First-principles data

Q: What does PET-OMat-S (machine-learned potential) give for Li (lithium) (I4/mmm) (remark: doubtful)?
A: The shear modulus (Hill average) is 7.18 GPa, the Young's modulus (Hill average) is 18.73 GPa, the elastic constant C11 is 28.50 GPa, the elastic constant C12 is 5.99 GPa, the elastic constant C13 is 13.64 GPa and the elastic constant C33 is 19.96 GPa.
When Li (Im-3m) is measured, the Young's modulus is 11.8 GPa. When Li (bcc, Im-3m) is measured, the shear modulus is 4.23 GPa.

Task: estimate the MACE-MPA-0 (machine-learned potential) result for intermetallic USn (R-3m).
Answer: shear modulus (Hill average) 40.00 GPa, Young's modulus (Hill average) 104.7 GPa, Poisson's ratio (Hill average) 0.309, longitudinal speed of sound in a polycrystal 3.412 km/s, transverse speed of sound in a polycrystal 1.795 km/s and elastic Debye temperature 207.6 K

Q: What does MACE-MPA-0 (machine-learned potential) give for CdMg3Te4 (Pmm2)?
A: The shear modulus (Hill average) is 11.79 GPa, the Young's modulus (Hill average) is 31.65 GPa, the Poisson's ratio (Hill average) is 0.343, the longitudinal speed of sound in a polycrystal is 3.455 km/s, the transverse speed of sound in a polycrystal is 1.690 km/s and the elastic Debye temperature is 172.8 K.

Q: What does PET-OMAD-S (machine-learned potential) give for Al5PAs3Sb (Imm2) (lattice fixed to that of Ga5PAs3Sb)?
A: The shear modulus (Hill average) is 34.34 GPa, the Young's modulus (Hill average) is 88.55 GPa, the Poisson's ratio (Hill average) is 0.289, the longitudinal speed of sound in a polycrystal is 5.622 km/s, the transverse speed of sound in a polycrystal is 3.062 km/s and the elastic Debye temperature is 356.4 K.

Q: What does MACE-MPA-0 (machine-learned potential) give for intermetallic V2Fe3Pt3 (Pmmm)?
A: The shear modulus (Hill average) is 106.0 GPa, the Young's modulus (Hill average) is 271.4 GPa, the Poisson's ratio (Hill average) is 0.280, the longitudinal speed of sound in a polycrystal is 5.128 km/s, the transverse speed of sound in a polycrystal is 2.835 km/s and the elastic Debye temperature is 395.4 K.

Q: What does WC give for wurtzite CdTe (P63mc)?
A: The shear modulus (Hill average) is 13.93 GPa, the Young's modulus (Hill average) is 37.62 GPa, the elastic constant C11 is 61.46 GPa, the elastic constant C12 is 34.64 GPa and the elastic constant C13 is 28.26 GPa.
Experiment gives CdTe (F-43m) a shear modulus of 14.2 GPa and a Young's modulus of 38.4 GPa.

Task: estimate the MACE-MPA-0 (machine-learned potential) result for intermetallic MnFe3Ni8 (Fmmm).
Answer: shear modulus (Hill average) 96.51 GPa, Young's modulus (Hill average) 246.8 GPa, Poisson's ratio (Hill average) 0.279, longitudinal speed of sound in a polycrystal 6.089 km/s, transverse speed of sound in a polycrystal 3.374 km/s and elastic Debye temperature 498.7 K

Q: What does SevenNet-l3i5 (machine-learned potential) give for intermetallic AlMoCo10 (R-3)?
A: The shear modulus (Hill average) is 67.19 GPa, the Young's modulus (Hill average) is 181.6 GPa, the elastic constant C11 is 310.3 GPa, the elastic constant C12 is 187.5 GPa, the elastic constant C13 is 127.7 GPa and the elastic constant C33 is 330.8 GPa.